Simulation summary

[SCAN+rVV10] AuAg2S2(101) (I4/mmm), slab thickness = 3.6 Å (remark: doubtful: it includes the strain energy of another functional's geometry): surface energy = 0.5 J/m²